At the rev-vdW-DF2 on r2SCAN+rVV10 geometries level, one N atom on free-standing graphene with a Stone-Wales defect (remark: r2SCAN+rVV10 missed the one such barrier measured; bonds of the sheet break open; only between two bound sites, not for getting free; leaving the opening costs more; partly strain, at r2SCAN+rVV10's lattice constant) shows a penetration barrier relative to the lowest-energy binding site of 1.99 eV.